Calculated properties

According to G0W0@ωB97X-D3(BJ)//ωB97X-D3(BJ), gaseous GaPhCl2 (name: dichloro(phenyl)gallium) (remark: not checked against measurements) has a binding energy of occupied level 20 (counted from the highest, with levels of like energy grouped) of 26.9 eV, a binding energy of occupied level 21 (counted from the highest, with levels of like energy grouped) of 27.2 eV and a binding energy of occupied level 22 (counted from the highest, with levels of like energy grouped) of 27.3 eV. According to DD-r2SCAN + one-dimensional multiphonon theory with HSE06 coupling, the vacancy-zinc pair (V_Ga–Zn_Ga) in InGaZnO4 in P2/m, no. 10 (with its cations ordered, net spin 3 μB at charge +1 and 2 μB at charge 0, in a metastable form at charge +1) (remark: the same atoms are lower as another defect; from an extrapolated curve; such values missed their lab check badly, and real capture can be far faster) has a direct multiphonon capture cross-section at 300 K (hole capture at charge 0) of 1.4e-14 cm². At the PBEsol on r2SCAN geometries level, Co on O's site in IrO2 in P42/mnm (rich limits set by the pure elements or spontaneous vacancies, ignoring other compounds) (remark: not checked against measurements) shows a solution energy (Ir-rich, Co from bulk Co) of 3.83 eV and a solution energy (O-rich, Co from bulk Co) of 5.16 eV. According to r2SCAN+rVV10, the band of the bend of OH bonded to three Zn (the higher in wavenumber of 2 such; 4 modes per cell) at the reacting site before the step O-H* + HfCl4 → O-HfCl3* + HCl on hydroxylated wurtzite ZnO(0001) slab carrying 5.6 bridging OH groups per square nanometer (1.1 nm² cell) (remark: such values missed their lab check in r2SCAN+rVV10; the slab has an unscreened polarization field) has a harmonic wavenumber (intensity-weighted mean) of 590 cm-1 and a harmonic wavenumber with D in place of H of 442 cm-1.